Simulation summary

Crystal	Case	Functional	Remark	Result
amorphous SiO2 with 4.1 OH per nm²	reaction O-H* + Mn(EtCp)2 → O-Mn(EtCp)* + EtCpH (Mn(EtCp)2 = bis(ethylcyclopentadienyl)manganese), 1.45 nm² cell	r2SCAN+rVV10	one patch of a glass that a learned potential made; the slab has a lower form	d_TS(H–C) of the bond formed in the reaction 1.42 Å; d_TS(Mn–O) of the bond formed in the reaction 2.12 Å; d_TS(O–H) of the bond cleaved in the reaction 1.22 Å; smallest of the 5 scissile manganese–carbon bond distances at the transition state 2.27 Å; longest of the 5 scissile Mn–C bond lengths in the TS geometry 3.14 Å; lower limit of the transition-state imaginary frequency 1010 cm⁻¹
amorphous Al2O3 with 7.2 OH per nm², carrying the product of O-H* + MoCp2H2 → O-MoH2(C5H5)* + CpH	reaction MoH2(C5H5)* + H2 → MoH3* + CpH, 1.11 nm² cell	r2SCAN+rVV10	one patch of a glass that a learned potential made; the slab has a lower form	d_TS(H–C) of the bond formed in the reaction 1.12 Å; d_TS(Mo–H) of the bond formed in the reaction 1.81 Å; H-H distance at the transition state, for a bond that the reaction breaks 2.15 Å; lower limit of the transition-state imaginary frequency 236 cm⁻¹